We ran DFT-r2SCAN on Mn4Pd5Ag (P4/mmm) (remark: not the ground state) and found that its lattice parameter along the a axis is 3.167 Å and its lattice constant c is 15.21 Å. When a (0 1 0) slab of CsC (Pnma) (slab thickness = 7.4 Å) is calculated with DFT-HSE06 (remark: doubtful: the cells may differ in a second way, such as a distortion that only some of them made, so their differences needn't come from the stated change), the IP is 3.43 eV.